Computed values

## ThRh2B2C (I4/mmm), (100) surface, 7.7 Å film
HSE06 hybrid DFT results
density of states within about 0.2 eV of the Fermi energy: 0.302 states/eV per atom

## HfPd2Si2 (I4/mmm, No. 139)
HSE06 hybrid DFT results
density of states within about 0.2 eV of the Fermi energy: 0.346 states/eV per atom

## Fe3MnNi2 (P4mm, No. 99), (110) face, 8.0 Å thin film
r2SCAN meta-GGA results
density of states within about 0.2 eV of the Fermi energy: 0.532 states/eV per atom
degree of spin polarisation around EF: -48.62 %
largest atomic spin magnetic moment: 4.096 μB

## N5Nb3Ti2 (I4/mmm, No. 139), (110) face, 8.6 Å thin film
HSEsol results
density of states within about 0.2 eV of the Fermi energy: 0.292 states/eV per atom